First-principles data

the aqueous cleavage of the Si-O bond of Si(OSiH3)3-OH (a cluster model of SiO2) by F⁻ (3 further explicit waters, etchant at 1 mol/L, associative path) was studied in ωB97M-V/SMD//B3LYP-D4 (remark: this method missed its lab check), where its electronic energy of the product complex relative to the separated reactants equals 16.0 kJ/mol.
the aqueous cleavage of the Si-O bond of Si(OSiH3)(OH)2-OSiH3 (a cluster model of SiO2) by HF2⁻ (4 further explicit waters, etchant at 1 mol/L, associative path) was studied in ωB97M-V/SMD//B3LYP-D4 (remark: this method missed its lab check), where its electronic energy of the product complex relative to the separated reactants equals -58.4 kJ/mol.
Within ωB97M-V/SMD//B3LYP-D4, Si-O bond cleavage in Si(OH)<sub>3</sub>-OB(OH)<sub>2</sub> (a borosilicate glass cluster model) by H<sub>3</sub>PO<sub>4</sub> with H<sub>3</sub>O⁺ in aqueous solution (3 further explicit waters, etchant at 1 mol/L, its parts already together, associative path) (remark: this method missed its lab check) is found to have an electronic energy of the product complex relative to the separated reactants of -57.8 kJ/mol.